Computed values

| crystal | space group | case | method | remark | result |
|---|---|---|---|---|---|
| La2TaPt4Si3 | P-4m2 | - | r²SCAN+SOC | - | ΔE_f -1.1 eV per atom |
| Ag2PdO2 | Immm | - | PET-MAD-S 1.6 (machine-learned potential) | - | lowest ω_opt(Γ) (< 0 if imaginary) 18.97 cm⁻¹ |
| C4H16Cl6N2Pt | Immm | uniaxial ε_[100] = -2.4%, ε_⊥ = 0 | r²SCAN+D3(BJ) | - | mean NN distance 1.374 Å; d_min(Pt–first shell) 2.331 Å; maximum first-shell bond length around platinum 2.341 Å |
| MoAl2 | P6_422 | - | EAM (force field) | - | atomic volume 16 Å³/atom |
| Sr2CaMgCu4Sb4 | C2/m | +1% biaxial strain in the (001) plane, other dimensions held | r2SCAN | - | mean NN distance 2.797 Å; d_min(Mg–first shell) 3.089 Å; maximum first-shell bond length around magnesium 3.239 Å |
| Mg2SnO4 (magnesium orthostannate) | Cmc2_1 | - | MACE-MPA-0 (machine-learned potential) | - | atomic volume 11 Å³/atom |
| Ca2MnBr6 | R-3 | - | LDA | - | max. atomic spin moment m_s 4.229 Bohr magnetons |
| Ge3Ga2Se3Te3 | R3m | - | LDA | - | mean density of states in a window of roughly ±0.4 eV centred on E_F 0.214 states/eV per atom |
| Zr3Ga | Pm-3m | - | r2SCAN | - | mean density of states in a window of roughly ±0.2 eV centred on E_F 0.711 states/eV per atom; average Fermi velocity 3.624 10⁵ m/s; G_VRH 57.25 GPa; Hill-averaged Young's modulus 145.3 GPa; elastic modulus C11 154.7 GPa; elastic modulus C12 79.55 GPa |
| RhAl3 | P63/mmc | - | LDA | - | mean density of states in a window of roughly ±0.2 eV centred on E_F 0.209 states/eV per atom |
| Mn4CoPtNi4 | P4/m | - | r²SCAN+rVV10 | not the ground state; doubtful: it relaxed to a cell whose proportions differ from the given one's by over 8% | calculated energy band gap 0.0 eV |
| ScPtAu2 | P4/mmm | - | r2SCAN | - | bulk modulus B 160 GPa |